Computed values

MoIr [R-3m], +3% biaxial strain in the (0001) plane by PBEsol -> strain normal to the (0001) plane -1.631 %
Ba1 Cl6 Sr2 [P-6, #174], (0001) in-plane biaxial strain of -3% by r2SCAN -> strain normal to the (0001) plane 3.026 %